First-principles data

With G0W0+BSE, we obtain for the calcium magnesium oxide Ca$_{2}$MgO$_{3}$ (Immm) a binding energy of the lowest direct exciton of 0.650 eV and a refractive index at 589 nm with excitons of 1.868. Calculations on the indium hafnium nitride In$_{2}$HfN$_{3}$ (P$\bar{3}$m1) with r2SCAN yield a lowest optical phonon at the zone centre (negative if imaginary) of 73.78 cm⁻¹. Calculations on the lead bismuth oxide Pb$_{4}$Bi$_{2}$O (I4/mmm) (on the lattice of Ca4Bi2O) with r2SCAN yield a density of states within about 0.2 eV of the Fermi level of 0.197 states/eV per atom. Calculations on Hf$_{2}$SiGeO$_{8}$ (I$\bar{4}$m2) with r2SCAN yield a density of 7.237 g/cm³, a mean distance to the nearest neighbour of 1.754 Å, a lattice constant a of 6.632 Å, a lattice constant c of 6.111 Å, a mean distance from Si to its 4 nearest neighbours of 1.631 Å and a mean distance from Ge to its 4 nearest neighbours of 1.732 Å. With optB88-vdW, we obtain for HfZrLiZn intermetallic (P4mm) a formation energy of 0.06 eV per atom. Calculations on the rubidium platinum selenide Rb$_{2}$PtSe$_{2}$ (Immm) (+2.4% biaxial strain in the (100) plane) with B3LYP yield a volume of 32.7 Å³ per atom. With r2SCAN, we obtain for the copper sulfide Cu$_{3}$S$_{2}$ (R32) (remark: doubtful) a resistivity from phonons at 300 K (in the basal plane) of 146.5 μΩ cm, a resistivity from phonons at 300 K (along c) of 242.8 μΩ cm, an electron-phonon coupling constant λ of 1.252 and an electrons' mean free path at 300 K of 1.097 nm. Calculations on AuGeSiP$_{3}$ (Cm) with PBEsol (remark: doubtful; metallic, and in good metals electrons carry most of the heat; the lattice part leaves out scattering by electrons, so may be too high) yield a mean lattice thermal conductivity at 300 K of 6.606 W/(m K) and a mean lattice thermal conductivity at 300 K with a single isotope of each element of 6.702 W/(m K).